Simulation summary

Q: What does r²SCAN+rVV10 with HSE06 band edges give for a Mo(110)/monoclinic Ga$_{2}$O$_{3}$(100) stack (remark: this method failed a lab check: a barrier's change between two metals on one substrate)?
A: The φ$_{Bn}$ is 0.149 eV and the φ$_{Bp}$ is 4.02 eV.

Task: estimate the r²SCAN+rVV10 with HSE06 band edges result for ML WSe$_{2}$ contacted by Ga(010) (remark: this method failed a lab check: a barrier's change between two contacts, against spectra).
Answer: φ$_{Bn}$ 0.817 eV and φ$_{Bp}$ 0.932 eV

Task: estimate the r²SCAN+rVV10 with HSE06 band edges result for Fm-3m Co2MnSi(110) on Pn-3m SiC2N4(110) (remark: this method failed a lab check: a barrier's change between two metals on one substrate).
Answer: φ$_{Bn}$ 2.57 eV and φ$_{Bp}$ 2.99 eV

Task: estimate the r²SCAN+rVV10 with HSE06 band edges result for a Pd$_{13}$Te$_{3}$(100)/Rb$_{2}$P$_{3}$(011) stack (remark: this method failed a lab check: a barrier's change between two metals on one substrate).
Answer: φ$_{Bn}$ 0.767 eV and φ$_{Bp}$ 0.589 eV

Task: estimate the r²SCAN+rVV10 with HSE06 band edges result for monolayer GaS on TiS2 (remark: this method failed a lab check: a barrier's change between two contacts, against spectra).
Answer: φ$_{Bn}$ 2.28 eV and φ$_{Bp}$ 0.999 eV

Q: What does r²SCAN with HSE06 band edges give for Zr on CdSe(0001) (remark: this method failed a lab check: a barrier's change between two contacts on one III–V crystal; this method failed a lab check: a barrier's change between two nitrides or other such compounds on Si or Ge)?
A: The φ$_{Bn}$ is -0.654 eV and the φ$_{Bp}$ is 2.07 eV.

Q: What does r²SCAN+rVV10 with HSE06 band edges give for monolayer GeSe on Cu(100) (remark: the sheet didn't stay whole; this method failed a lab check: a barrier's change between two contacts, against spectra)?
A: The φ$_{Bn}$ is 0.823 eV and the φ$_{Bp}$ is 1.05 eV.

Q: What does r²SCAN+rVV10 with HSE06 band edges give for a Nb(110)/Cu$_{2}$ZnSiTe$_{4}$(001) stack (remark: this method failed a lab check: a barrier's change between two metals on one substrate)?
A: The φ$_{Bn}$ is 0.563 eV and the φ$_{Bp}$ is 0.315 eV.

Q: What does r²SCAN+rVV10 with HSE06 band edges give for P6/mmm LaGa2(0001) on Fm-3m BaF2(111), fit 2 (remark: this method failed a lab check: a barrier's change between two metals on one substrate)?
A: The φ$_{Bn}$ is 0.990 eV and the φ$_{Bp}$ is 7.84 eV.

Q: What does r²SCAN+rVV10 with HSE06 band edges give for Fm-3m Pt(110) on Fm-3m Li3Sb(110), fit 3 (remark: this method failed a lab check: a barrier's change between two metals on one substrate)?
A: The φ$_{Bn}$ is 0.754 eV and the φ$_{Bp}$ is 0.275 eV.

Q: What does r²SCAN+rVV10 with HSE06 band edges give for monolayer GaSe on Mg(0001) (remark: this method failed a lab check: a barrier's change between two contacts, against spectra)?
A: The φ$_{Bn}$ is 0.572 eV and the φ$_{Bp}$ is 2.42 eV.

Q: What does r²SCAN+rVV10 with HSE06 band edges give for a SmRh(110)/AlSb(110) stack (remark: this method failed a lab check: a barrier's change between two metals on one substrate; 4f levels left out)?
A: The φ$_{Bn}$ is 0.791 eV and the φ$_{Bp}$ is 0.763 eV.